{"compound": "bare Si(100), with buckled dimers (p(2×2))", "system": "C atom (bonded to H, 2 C and Co; one of 4 alike) of intact adsorbed CoCp(CO)2, coverage 0.85 per nm²", "method": "r²SCAN ΔSCF on r²SCAN+rVV10 geometries", "remark": "not checked against measurements; partly dissociated, with a bond stretched by over 18%", "initial-state part of the C 1s shift (relative to C bonded to H, 2 C and Co in gaseous CoCp(CO)2) [eV]": 0.99}
{"compound": "gas-phase Ta(CH3)3Cl2···Si2H6 adduct formed prior to ligand exchange to TaH(CH3)2Cl2 and CH3SiH2SiH3", "system": "singlet", "method": "ωB97X-D3(BJ)", "entropy at 298 K and 1 bar relative to the separated reactants [J/(mol K)]": -132.5, "total Hirshfeld charge on the first reactant's atoms [e]": 0.03}
{"compound": "Ti2InC", "space_group": "P63/mmc", "system": "r2SCAN structure", "method": "DFT-HSE06", "ballistic conductance per area (across the (0001) plane) [×10¹⁵ S/m²]": 0.134, "ballistic conductance per area (across the (10-10) plane) [×10¹⁵ S/m²]": 0.464, "ballistic conductance per area (across the (11-20) plane) [×10¹⁵ S/m²]": 0.435, "ballistic conductance per area (across the (10-11) plane) [×10¹⁵ S/m²]": 0.459}
{"compound": "AlCo", "space_group": "Pm-3m, No. 221", "system": "in tension along [111], other stresses relaxed", "method": "DFT-PBEsol", "true tensile stress (at 15% tensile strain) [GPa]": 27.3, "true tensile stress (at 17.5% tensile strain) [GPa]": 28.4, "true tensile stress (at 20% tensile strain) [GPa]": 29.1, "true tensile stress (at 22.5% tensile strain) [GPa]": 29.5, "true tensile stress (at 25% tensile strain) [GPa]": 29.7, "true tensile stress (at 27.5% tensile strain) [GPa]": 29.5}
{"compound": "amorphous Si:H at 10 at.% H concentration (cell composition H12Si108)", "system": "one H2 molecule, at one cell's lowest site, centred 2.51 Å from the nearest atom of the undisturbed glass, closest contact H to H 2.24 Å, at rest", "method": "r²SCAN+rVV10", "remark": "a learned potential made the glass; bonds of the glass change", "Bader charge of the molecule [e]": -0.02, "bond length in the molecule [Å]": 0.750, "largest displacement of an atom of the glass [Å]": 1.49, "strain energy of the glass [eV]": 0.23, "strain energy that stays once the gas is removed [eV]": 0.23}
{"compound": "amorphous In-Ga-Zn oxide (In:Ga:Zn = 10:1:1)", "system": "O atom (bonded to 3 In and 1 Zn at 1.99 to 2.63 Å), defect-free, quenched sample 4", "method": "r²SCAN with semicore states", "remark": "such values missed their lab check; a learned potential made the glass", "quadrupole coupling C_Q of ¹⁷O [MHz]": 3.48}
{"compound": "Be_Al at the 180° domain wall parallel to (10-10) in hexagonal wurtzite AlN", "system": "the zigzag inversion boundary IDB*, charge -1, one defect per 93 Å² of wall, wall moving held flat", "method": "LDA on r²SCAN+rVV10 geometries", "remark": "not checked against measurements", "barrier for the same area of wall without the defect [eV]": 2.976}
{"compound": "elementary step CH3C(C)C(C)CH3* + O* → CH3C(C)C(C)CH2* + OH* on Ru(10-11)", "method": "harmonic transition-state theory on rev-vdW-DF2", "remark": "this method missed its lab check on barriers", "log10 of the forward rate constant in s⁻¹ (200 °C, per site at unit coverages)": 1.9, "log10 of the forward rate constant in s⁻¹ (300 °C, per site at unit coverages)": 3.7, "log10 of the forward rate constant in s⁻¹ (400 °C, per site at unit coverages)": 5.0, "log10 of the backward rate constant in s⁻¹ (300 °C, per site at unit coverages)": 9.6}
{"compound": "gas-phase reaction Ga(nBu)Cl2 → GaCl2 + nBu", "method": "a collision-limit estimate on ωB97M-V//PBE0-D3(BJ)", "remark": "not checked against measurements", "log10 of an upper bound on the high-pressure rate constant in s⁻¹ (200 °C)": -13.4, "log10 of an upper bound on the high-pressure rate constant in s⁻¹ (300 °C)": -7.5, "log10 of an upper bound on the high-pressure rate constant in s⁻¹ (400 °C)": -3.4}
{"compound": "the gas-phase dissociative electron attachment e⁻ + SnH2(NMe2)2 → SnH(NMe2)2 + H⁻", "method": "r²SCAN-D4//ωB97X-D3(BJ)", "remark": "not checked against measurements", "thermochemical threshold energy at 0 K [eV]": 2.01}
{"compound": "GaInZnO4", "space_group": "R3m, No. 160", "system": "point defect As_O, on the 3a site with 1 Ga + 3 Zn neighbours at a mean 1.98 Å", "method": "r²SCAN with HSE06 band edges", "remark": "such peaks were too low in GaN; this method missed its lab check on levels", "emission peak if radiative (hole capture at charge -1) [eV]": 1.99}
{"compound": "Hf(NEt2)4 adsorbed on amorphous SiO2 with 2.1 OSiMe3 and 2.1 OH per nm²", "system": "coverage 0.69 per nm², intact", "method": "HSE06-D3//r²SCAN+rVV10", "remark": "not checked against measurements; one small patch, and a learned potential made the glass; the surface is metastable, as it has a lower form", "adsorption energy (negative if bound) [eV]": -1.03}